Computed values

RPBE//rev-vdW-DF2 gives the reaction RuOF4* → RuOF3* + F* on Ru(0001) precovered with 23.6 B per nm² (1.02 nm² cell) (remark: the layer has a lower arrangement that the search missed; the search may have missed a lower arrangement of the layer; it binds differently on the clean surface) an E_TS(covered) − E_TS(clean), both relative to the gas phase of -0.48 eV.
rev-vdW-DF2 predicts that the reaction Rh(EtCp)(cod)* → Rh(EtCp)* + cod* on Rh(211) precovered with 11.2 H per nm² (1.78 nm² cell, cod: 1,5-cyclooctadiene) (remark: this method missed its lab check on clean surfaces' barriers; the barrier may be too high, as the path starts above the reactants' lowest state; a lower path, on which other bonds change too, may exist; the clean surface was searched harder than the layer; DFT didn't follow the whole path; the clean surface's value is doubtful; it binds differently on the clean surface) has an E_TS(covered) − E_TS(clean), both relative to the gas phase of 2.00 eV.
rev-vdW-DF2 predicts that the dissociation of adsorbed CH3OH into adsorbed CH2OH and H on CH2CHCH2-precovered Ir(111) (2.9 CH2CHCH2 per nm²) (in-plane cell area 1.03 nm²) (remark: this method missed its lab check on clean surfaces' barriers; it binds differently on the clean surface) has an E_TS(covered) − E_TS(clean), both relative to the gas phase of 0.29 eV.